| Formula | System | Functional | Result |
|---|---|---|---|
| gaseous Co(acac)3 | acac: acetylacetonato | ωB97M-V//PBE0-D3(BJ) | spin multiplicity 2S+1 of the electronic ground state 1 |
| gaseous AlH(SH)⁻ | anion of: hydrido(sulfanyl)aluminium | ωB97M-V//ωB97X-D3(BJ) | lowest-energy spin multiplicity 1 |